Simulation summary

Formula  Space group  Case  measured  Functional  Remark  Result
HfZrSnS6  P3m1  +2.25% biaxial strain in the (0001) plane  -  PBE+D3(BJ)  -  out-of-plane strain ε_⊥ for the (0001) orientation -1.194 %
rock-salt ScBi  -  -  -  r2SCAN  -  elastic stiffness c44 25.93 GPa; Poisson's ratio (Hill) 0.260; v_L (polycrystal) 3.804 km/s; aggregate shear-wave velocity V_S 2.168 km/s; Debye temperature (elastic) 238.6 K
chalcopyrite AgAlSe2  I-42d, tetragonal  -  -  PBEsol  -  G_VRH 17.91 GPa; Hill Young's modulus E_H 49.03 GPa; elastic stiffness c11 80.68 GPa; elastic stiffness c12 55.14 GPa; elastic stiffness c13 54.33 GPa
TaWMoS6  -  isolated sheet, under an in-plane biaxial strain of +1.2%  -  r2SCAN  -  calculated band gap 0.00 eV
MoSSe  -  isolated sheet, under an in-plane biaxial strain of +1%  -  HSE06@PBE  doubtful  CBM depth below vacuum 3.42 eV
Lu2In3Sn3  Pmm2, orthorhombic  -  -  PET-OMAD-S (machine-learned potential)  -  formation enthalpy -0.41 eV atom⁻¹
K2SbNbO6  Pmm2, orthorhombic  -3% biaxial strain parallel to (100), zero out-of-plane strain  -  PBEsol  -  half-trace of the in-plane stress tensor (compression negative) -15.35 GPa
MgSn5O6  P4mm, tetragonal  -  -  HSE06@PBE  -  calculated band gap 1.13 eV
In2GeSiO7  Cm  -  -  PBE+D3  -  harmonic average of the effective mass of holes over crystal directions 2.101 m0
BaSrHf2O6  Fm-3m, cubic  -  -  LDA  -  calculated direct gap E_g,dir 3.665 eV
SrPSe3  P21/c, monoclinic  +1.5% biaxial strain parallel to (001), zero out-of-plane strain  -  HSE06@PBE  -  calculated direct gap E_g,dir 3.050 eV
Sc3LaB  Pm-3m, cubic  -  -  WC  -  bulk elastic modulus 66 GPa
Nb4C3  R-3m  -0.5% uniaxial strain along [11-20]  -  PBEsol  doubtful: the cells may differ in a second way, such as a distortion that only some of them made, so their differences needn't come from the stated change  electronic DOS in a window of about ±0.2 eV centered on the Fermi energy 0.347 states/eV per atom; ΔE vs. the undeformed cell -0.728 meV/atom; uniaxial stress σ (positive in tension) -1.193 GPa
CdHgBeTe3  P3m1, trigonal  +1.5% strain along the [1-100] axis, no transverse cell relaxation  -  PBE  -  m_e* 0.05 m0
MgCdZn2O4  Cm  -  -  PBE+D3(BJ)  -  formation enthalpy -1.59 eV atom⁻¹
ScVAs2  R-3m, rhombohedral  -1.6% biaxial strain parallel to (0001)  -  PBEsol  -  unit-cell edge length a 3.661 Å; c-axis length 18.02 Å; ρ_calc 5.853 g/cm3; average nearest-neighbour interatomic distance 2.558 Å; shortest V–neighbor distance in the first coordination shell 2.521 Å; longest V bond length in the first coordination shell 2.521 Å
LiBiO3  R3c, rhombohedral  -  -  MACE-MPA-0 (machine-learned potential)  -  G_VRH 50.31 GPa; Hill Young's modulus E_H 124.9 GPa; elastic stiffness c11 143.3 GPa; elastic stiffness c12 41.22 GPa; elastic stiffness c13 50.01 GPa; elastic stiffness c33 155.3 GPa
cubic perovskite BaZrO3  -  ε_[110] = -2.4%, uniaxial  -  PBE  doubtful  harmonic average of the effective mass of holes over crystal directions 1.208 m0
Pb2HfZrO6  R3m  -  -  PBEsol  -  bulk elastic modulus 138 GPa
InAs  Immm, orthorhombic  -  InAs (zinc blende, F-43m): band gap = 0.36 eV  PBEsol  -  calculated band gap 0.00 eV
Co3NiSi4  R3, rhombohedral  -  -  PBE  -  V/N 11.0 Å³ per atom
TaNbCo6  P4/mmm  at 16 GPa  -  PBE  -  unit-cell edge length a 3.568 Å; c-axis length 7.135 Å; ρ_calc 11.47 g/cm3; average nearest-neighbour interatomic distance 2.520 Å; shortest Ta–neighbor distance in the first coordination shell 2.523 Å; longest Ta bond length in the first coordination shell 2.527 Å
GaY2As3  Cmcm, orthorhombic  6 GPa  -  MACE-MPA-0 (machine-learned potential)  -  V/N 25.4 Å³ per atom
IrWO5  Amm2  +0.8% biaxial strain in the (001) plane  -  MACE-MPA-0 (machine-learned potential)  -  ΔE vs. the undeformed cell 2.419 meV/atom; half-trace of the in-plane stress tensor (compression negative) 3.471 GPa
NbZr3C2Ge2  Cmm2  -  -  SevenNet-0 (machine-learned potential)  -  V/N 20.3 Å³ per atom
ordered HfS0.25Se1.75  Cm, monoclinic  +2.4% biaxial strain parallel to (100)  -  rev-vdW-DF2  -  harmonic average of the effective mass of holes over crystal directions 0.444 m0
cryolite-type Na3LuF6  -  -  -  PET-MAD-S 1.6 (machine-learned potential)  -  formation enthalpy -3.55 eV atom⁻¹
VFeB  P-62m  -  -  PBEsol  doubtful  largest atomic spin magnetic moment 0.315 μB
NaCl-type SnTe  -  1 GPa  SnTe (NaCl type, Fm-3m) at ambient pressure: band gap = 0.18 eV (at L)  mBJ  -  calculated band gap 0.18 eV
SnSiGe  Cm, monoclinic  +1.6% biaxial strain parallel to (100)  -  GFN1-xTB (tight binding)  -  softest optical mode frequency at q = 0 (negative if unstable) 47.77 1/cm
zinc-blende ScN  F-43m, cubic  -  -  PBEsol  doubtful  m_e* 0.81 m0
4H-CdI2  P63mc, hexagonal  -  density = 5.67 g/cm³, a = 4.24, c = 13.67 Å (Cd(OH)Cl type (C27))  rVV10  -  ρ_calc 5.547 g/cm3; average nearest-neighbour interatomic distance 3.043 Å; unit-cell edge length a 4.311 Å; c-axis length 13.62 Å; min. NN distance for Cd 3.042 Å